When a defect pair of O-site F and Al-site Ga in theta-Al2O3 (lowest-energy configuration for each charge state) is calculated with HSE06 (remark: not checked against measurements), the variation in defect formation energy with Fermi level at the top of the valence band, charge state -1, isotropic volume change of -1.5% is 139 meV, the variation in defect formation energy with Fermi level at the top of the valence band, charge state -1, isotropic volume change of +1.5% is -141 meV, the strain-induced shift in formation energy under -2% in-plane biaxial strain on (001), q = -1, EF = E_VBM is 280 meV, the strain-induced shift in formation energy under +2% in-plane biaxial strain on (001), q = -1, EF = E_VBM is -280 meV, the ΔEf (q = -1, EF = E_VBM) at -1% strain under uniaxial stress along [100] is 39 meV and the ΔEf (q = -1, EF = E_VBM) at +1% strain under uniaxial stress along [100] is -31 meV.

We ran HSE06 on r²SCAN geometries on Ga-site Si in the core of the 30° Ga-core Shockley partial in GaSb [F-43m] (Burgers vector 1/6⟨112⟩, line along ⟨110⟩, glide plane (111), core structure: glide set, with its core atoms paired along the line, one defect per 17.3 Å of line) (remark: not checked against measurements; an electronic state is unsure) and found that its thermodynamically stable defect charge state at the core, midgap Fermi level is 1 e and its thermodynamically stable defect charge state in bulk, midgap Fermi level is 1 e.

We ran r²SCAN+rVV10 on ZrCp(NMe2)3 adsorbed on Si0.5Ge0.5(100), with OH on each dimer's Si and H on its Ge, on alternate sides of the row (molecularly adsorbed at 0.82 per nm²) (remark: one random arrangement of the alloy; at best metastable, as a reacted form is lower in r2SCAN+rVV10) and found that its surface preparation energy (distortion to the adsorption geometry) is 2.25 eV, its molecular deformation energy on adsorption is 1.23 eV, its ΔE_int of the deformed adsorbate and slab is -4.53 eV and its nonlocal correlation contribution to the adsorption energy (dispersion) is -0.84 eV.

When an O atom (bonded to 1 Ga and 3 Zn at 1.82 to 2.07 Å) in amorphous In-Ga-Zn oxide (In:Ga:Zn = 1:3:6) (defect-free, quenched sample 6) is calculated with HSE06 on r²SCAN geometries (remark: such values missed their lab check; a learned potential made the glass; the sign means little, as η is near 1), the ¹⁷O C_Q is -2.14 MHz.